harmonic transition-state theory on rev-vdW-DF2 predicts that SiHI2(ads) → SiHI(ads) + I(ads) on Si-terminated CoSi2(111) (remark: this method missed its lab check on barriers) has a log10 k_fwd (s⁻¹) at 200 °C of 12.3, a log10 k_fwd (s⁻¹) at 300 °C of 12.3, a log10 k_fwd (s⁻¹) at 400 °C of 12.3 and a log10 of the reverse rate coefficient in s⁻¹ per surface site at 300 °C, for unit coverages of the reacting species of 8.1.

harmonic transition-state theory on rev-vdW-DF2 predicts that the reaction MoH* + H* → Mo* + H2* on Mo/N-terminated β-Mo2N(001) (remark: this method missed its lab check on barriers; only an estimate, as no saddle converged) has a log10 of the forward rate constant in s⁻¹ at 200 °C, per site at unit coverages of 1.9, a log10 of the forward rate constant in s⁻¹ at 300 °C, per site at unit coverages of 3.9, a log10 of the forward rate constant in s⁻¹ at 400 °C, per site at unit coverages of 5.2 and a log10 of the reverse rate coefficient in s⁻¹ per surface site at 300 °C, for unit coverages of the reacting species of 9.2.

harmonic transition-state theory on RPBE//rev-vdW-DF2 predicts that the reaction CH3CO* + O* → CH2CO* + OH* on Ru(0001) (remark: the barrier may be too low, as DFT didn't follow the whole path) has a log10 of the forward rate constant in s⁻¹ at 200 °C, per site at unit coverages of -3.0, a log10 of the forward rate constant in s⁻¹ at 300 °C, per site at unit coverages of -0.4, a log10 of the forward rate constant in s⁻¹ at 400 °C, per site at unit coverages of 1.4 and a log10 of the reverse rate coefficient in s⁻¹ per surface site at 300 °C, for unit coverages of the reacting species of 6.5.

harmonic transition-state theory on r2SCAN+rVV10//rev-vdW-DF2 predicts that the reaction Ir(acac)(CO)* → Ir(acac)* + CO* on Ir(211) (acac: acetylacetonate) (remark: the same calculation in rev-vdW-DF2 missed its lab check on barriers) has a log10 k_fwd (s⁻¹) at 200 °C of 11.4, a log10 k_fwd (s⁻¹) at 300 °C of 11.7, a log10 k_fwd (s⁻¹) at 400 °C of 11.9 and a log10 of the reverse rate coefficient in s⁻¹ per surface site at 300 °C, for unit coverages of the reacting species of 7.8.

harmonic transition-state theory on optB88-vdW//rev-vdW-DF2 predicts that the reaction Co(CH3N(CH2)CH2CH2N(CH3)CH3)Cl2* → CoCl2* + CH3N(CH2)CH2CH2N(CH3)CH3* on Co/Si-terminated CoSi(100) (remark: the same calculation in rev-vdW-DF2 missed its lab check on barriers; no saddle, as the path falls straight to the products) has a log10 k_fwd (s⁻¹) at 200 °C of 13.0, a log10 k_fwd (s⁻¹) at 300 °C of 13.1, a log10 k_fwd (s⁻¹) at 400 °C of 13.1 and a log10 of the reverse rate coefficient in s⁻¹ per surface site at 300 °C, for unit coverages of the reacting species of 10.1.

harmonic transition-state theory on rev-vdW-DF2 predicts that the reaction Al(N(CH3)2)3Br* → Al(N(CH3)2)2Br* + N(CH3)2* on Al-terminated Al3Ti(110) (remark: this method missed its lab check on barriers) has a log10 k_fwd (s⁻¹) at 200 °C of 8.8, a log10 k_fwd (s⁻¹) at 300 °C of 9.6, a log10 k_fwd (s⁻¹) at 400 °C of 10.1 and a log10 of the reverse rate coefficient in s⁻¹ per surface site at 300 °C, for unit coverages of the reacting species of 0.3.

harmonic transition-state theory on rev-vdW-DF2 gives the reaction Rh(acac)(CO)2* → Rh(CO)2* + acac* on Rh(111) precovered with 10.2 Si per nm² (1.57 nm² cell, acac: acetylacetonate) (remark: this method missed its lab check on clean surfaces' barriers; may be too fast, as any rise to the separated fragments isn't counted) a log10 k_fwd (s⁻¹) at 200 °C of 10.6, a log10 k_fwd (s⁻¹) at 300 °C of 11.1, a log10 k_fwd (s⁻¹) at 400 °C of 11.5 and a log₁₀ of the surface reaction probability per collision from the gas phase at 300 °C of 0.0.

harmonic transition-state theory on rev-vdW-DF2 predicts that the reaction Ta((CH3)3CN)(N(CH3)2)2* → Ta(N(CH3)2)2* + (CH3)3CN* on N-terminated ε-TaN(10-11) (remark: this method missed its lab check on barriers; the saddle has no imaginary mode on a rigid slab) has a log10 k_fwd (s⁻¹) at 200 °C of 1.5, a log10 k_fwd (s⁻¹) at 300 °C of 3.4, a log10 k_fwd (s⁻¹) at 400 °C of 4.8 and a log10 of the reverse rate coefficient in s⁻¹ per surface site at 300 °C, for unit coverages of the reacting species of 2.4.

harmonic transition-state theory on rev-vdW-DF2 gives CH2NH2(ads) → CH2(ads) + NH2(ads) on δ-Ni2Si(100) with Ni termination, axes b < a < c (remark: this method missed its lab check on barriers) a log10 k_fwd (s⁻¹) at 200 °C of 1.9, a log10 k_fwd (s⁻¹) at 300 °C of 4.0, a log10 k_fwd (s⁻¹) at 400 °C of 5.4 and a log10 of the reverse rate coefficient in s⁻¹ per surface site at 300 °C, for unit coverages of the reacting species of 1.3.

harmonic transition-state theory on rev-vdW-DF2 gives the reaction Cu(CH3CH(CH2)CH3)* → Cu(CH3C(CH2)CH3)* + H* on Al-terminated θ-CuAl2(001) (remark: this method missed its lab check on barriers; the barrier may be too low, as DFT didn't follow the whole path) a log10 k_fwd (s⁻¹) at 200 °C of 6.6, a log10 k_fwd (s⁻¹) at 300 °C of 7.7, a log10 k_fwd (s⁻¹) at 400 °C of 8.5 and a log10 of the reverse rate coefficient in s⁻¹ per surface site at 300 °C, for unit coverages of the reacting species of 7.8.

harmonic transition-state theory on RPBE//rev-vdW-DF2 predicts that SiI3N(C(CH3)(NCH3))(CH3)_ad → Me-amd_ad + SiI3_ad at the Si-terminated (011) surface of MnP-structured RhSi (b < a < c) (Me-amd: N,N'-dimethylacetamidinate) (remark: a lower, chelated state may have been missed; only an estimate, as no saddle converged; a reactant or product has no intact minimum; further bonds break past the saddle; the reactant is unbound in this method, so this means little) has a log10 k_fwd (s⁻¹) at 200 °C of 6.7, a log10 k_fwd (s⁻¹) at 300 °C of 7.9 and a log10 k_fwd (s⁻¹) at 400 °C of 8.8.

harmonic transition-state theory on optB88-vdW//rev-vdW-DF2 gives CHC(C)NH2(ads) → CC(C)NH2(ads) + H(ads) on the Co(0001) surface (remark: the same calculation in rev-vdW-DF2 missed its lab check on barriers) a log10 k_fwd (s⁻¹) at 200 °C of 6.9, a log10 k_fwd (s⁻¹) at 300 °C of 8.0, a log10 k_fwd (s⁻¹) at 400 °C of 8.8 and a log10 of the reverse rate coefficient in s⁻¹ per surface site at 300 °C, for unit coverages of the reacting species of 8.6.

harmonic transition-state theory on rev-vdW-DF2 predicts that CHCHCHCHCH(ads) → CHCHCH(ads) + C2H2(ads) on mixed-terminated (Al/Rh) RhAl(110) (remark: this method missed its lab check on barriers) has a log10 k_fwd (s⁻¹) at 200 °C of 3.6, a log10 k_fwd (s⁻¹) at 300 °C of 5.4, a log10 k_fwd (s⁻¹) at 400 °C of 6.6 and a log10 of the reverse rate coefficient in s⁻¹ per surface site at 300 °C, for unit coverages of the reacting species of 5.0.

harmonic transition-state theory on RPBE//rev-vdW-DF2 gives Hf(NH)I(ad) → Hf(HI)N(ad) on HfN(100) (Hf/N-terminated) (remark: the program warned about an electronic state) a log10 k_fwd (s⁻¹) at 200 °C of -18.0, a log10 k_fwd (s⁻¹) at 300 °C of -12.5, a log10 k_fwd (s⁻¹) at 400 °C of -8.6 and a log10 of the reverse rate constant in s⁻¹ at 300 °C of 11.5.

harmonic transition-state theory on optB88-vdW//rev-vdW-DF2 gives the reaction Mo((CH3)3CN)2(N(CH3)2)2* + O* → Mo((CH3)3CN)2(CH3NCH2)(N(CH3)2)* + OH* on Mo(111) (remark: the same calculation in rev-vdW-DF2 missed its lab check on barriers) a log10 of the forward rate constant in s⁻¹ at 200 °C, per site at unit coverages of 6.9, a log10 of the forward rate constant in s⁻¹ at 300 °C, per site at unit coverages of 7.9, a log10 of the forward rate constant in s⁻¹ at 400 °C, per site at unit coverages of 8.6 and a log10 of the reverse rate coefficient in s⁻¹ per surface site at 300 °C, for unit coverages of the reacting species of 5.5.

harmonic transition-state theory on rev-vdW-DF2 gives C2(ads) → 2 C(ads) on IrAl(110) (Al/Ir termination) (remark: this method missed its lab check on barriers; the surface itself rearranges; only an estimate, as no saddle converged) a log10 k_fwd (s⁻¹) at 200 °C of -10.6, a log10 k_fwd (s⁻¹) at 300 °C of -6.5, a log10 k_fwd (s⁻¹) at 400 °C of -3.5 and a log10 of the reverse rate coefficient in s⁻¹ per surface site at 300 °C, for unit coverages of the reacting species of 5.0.

harmonic transition-state theory on optB88-vdW//rev-vdW-DF2 predicts that the reaction Ru(cyclo[CCHCHCHCHCH])(chd)* → Ru(chd)* + cyclo[CCHCHCHCHCH]* on Al-terminated RuAl(100) (chd: 1,3-cyclohexadiene) (remark: the same calculation in rev-vdW-DF2 missed its lab check on barriers; the saddle has no imaginary mode on a rigid slab) has a log10 k_fwd (s⁻¹) at 200 °C of 4.1, a log10 k_fwd (s⁻¹) at 300 °C of 5.6, a log10 k_fwd (s⁻¹) at 400 °C of 6.7 and a log10 of the reverse rate coefficient in s⁻¹ per surface site at 300 °C, for unit coverages of the reacting species of 6.0.

harmonic transition-state theory on RPBE//rev-vdW-DF2 gives SiBrI3(ads) → SiI3(ads) + Br(ads) on Si-terminated NbSi2(10-12) (remark: the path may rise further; it probably has a faster way to split; only an estimate, as no saddle converged; further bonds break past the saddle; the reactant is unbound in this method, so this means little) a log10 k_fwd (s⁻¹) at 200 °C of 11.0, a log10 k_fwd (s⁻¹) at 300 °C of 11.2 and a log10 k_fwd (s⁻¹) at 400 °C of 11.3.

harmonic transition-state theory on RPBE//rev-vdW-DF2 gives SiF(ads) → F(ads) + Si(ads) on PtSi(011) (Si termination, cell axes b < a < c) a log10 k_fwd (s⁻¹) at 200 °C of 3.7, a log10 k_fwd (s⁻¹) at 300 °C of 5.3, a log10 k_fwd (s⁻¹) at 400 °C of 6.4 and a log10 of the reverse rate coefficient in s⁻¹ per surface site at 300 °C, for unit coverages of the reacting species of 1.8.

harmonic transition-state theory on r2SCAN+rVV10//rev-vdW-DF2 predicts that the elementary step CH3CHC* → CH2CHC* + H* on the Si-terminated (210) surface of HfSi (cell with b < c < a) (remark: the same calculation in rev-vdW-DF2 missed its lab check on barriers) has a log10 k_fwd (s⁻¹) at 200 °C of 7.3, a log10 k_fwd (s⁻¹) at 300 °C of 8.1, a log10 k_fwd (s⁻¹) at 400 °C of 8.8 and a log10 of the reverse rate coefficient in s⁻¹ per surface site at 300 °C, for unit coverages of the reacting species of 8.6.

harmonic transition-state theory on rev-vdW-DF2 predicts that the reaction TiBr4* + Si* → TiBr3* + SiBr* on Si/Ti-terminated C54-TiSi2(131) (axes a < b < c) (remark: this method missed its lab check on barriers) has a log10 of the forward rate constant in s⁻¹ at 200 °C, per site at unit coverages of 1.6, a log10 of the forward rate constant in s⁻¹ at 300 °C, per site at unit coverages of 3.5, a log10 of the forward rate constant in s⁻¹ at 400 °C, per site at unit coverages of 4.9 and a log10 of the reverse rate coefficient in s⁻¹ per surface site at 300 °C, for unit coverages of the reacting species of 7.5.

harmonic transition-state theory on optB88-vdW//rev-vdW-DF2 predicts that the dissociation of adsorbed HN(CH3)2 into adsorbed N(CH3)2 and H on the N/Ti-terminated TiN(100) surface (remark: the same calculation in rev-vdW-DF2 missed its lab check on barriers) has a log10 k_fwd (s⁻¹) at 200 °C of 2.4, a log10 k_fwd (s⁻¹) at 300 °C of 4.2, a log10 k_fwd (s⁻¹) at 400 °C of 5.5, a log10 of the reverse rate coefficient in s⁻¹ per surface site at 300 °C, for unit coverages of the reacting species of 6.6 and a log₁₀ of the surface reaction probability per collision from the gas phase at 300 °C of -3.5.

harmonic transition-state theory on optB88-vdW//rev-vdW-DF2 gives the reaction Al(N(CH3)2)2* → Al(N(CH3)2)* + N(CH3)2* on Al-terminated γ-TiAl(110) (remark: the same calculation in rev-vdW-DF2 missed its lab check on barriers) a log10 k_fwd (s⁻¹) at 200 °C of 2.6, a log10 k_fwd (s⁻¹) at 300 °C of 4.7, a log10 k_fwd (s⁻¹) at 400 °C of 6.2 and a log10 of the reverse rate coefficient in s⁻¹ per surface site at 300 °C, for unit coverages of the reacting species of 10.2.

harmonic transition-state theory on RPBE//rev-vdW-DF2 gives cleavage of bromine from surface-bound MoOBr2, with MoOBr and Br both staying adsorbed, on tetragonal MoSi2(112) terminated by silicon (remark: no saddle, as the path falls straight to the products) a log10 k_fwd (s⁻¹) at 200 °C of 13.0, a log10 k_fwd (s⁻¹) at 300 °C of 13.1, a log10 k_fwd (s⁻¹) at 400 °C of 13.1 and a log10 of the reverse rate coefficient in s⁻¹ per surface site at 300 °C, for unit coverages of the reacting species of 4.7.